Computed values

When La2Mn3FeSi4 [P-4m2] is calculated with DFT-r2SCAN, the Fe 3d electron count per atom (filled states) is 6.9, the centroid of the occupied Fe 3d PDOS (E_F = 0) is -1.74 eV, the Si 3p electron count per atom (filled states) is 3.2 and the centroid of the occupied Si 3p PDOS (E_F = 0) is -3.12 eV.